O<sub>9</sub>Ti<sub>3</sub>V<sub>2</sub>(20-1) slab [No. 15], terminated by O over Ti, O, O, O, Ti, O, V<sub>2</sub>O, O, Ti, O, O, O, Ti, O, O and O, from the bulk band edges; r2SCAN+U; ionization potential (IP): 5.57 eV